{"formula": "Ca3Hf7C7O3", "sg": "P4/mmm", "xc": "r²SCAN", "bulk modulus [GPa]": 190}
{"formula": "GdSnI8O23F", "sg": "P1", "xc": "r²SCAN", "bulk modulus [GPa]": 31}